Calculated properties

compound, case, theory, remark, migration energy for three-dimensional diffusion [eV]
α-quartz silica, "C interstitial migration, net charge 0", CCSD(T) embedded in RPA+, "The r2SCAN search in 72 sites also met a path whose top is at only about 2.5 eV; The lowest form's or the saddle's largest moves, in the smaller cell and then in HSE06, add up to over 0.8 Å, so HSE06's value is less sure; In earlier runs, with structures that HSE06 relaxed itself, its barrier was 3.09 eV, so r2SCAN's may not suit this or the later methods; this method missed its lab check", 3.35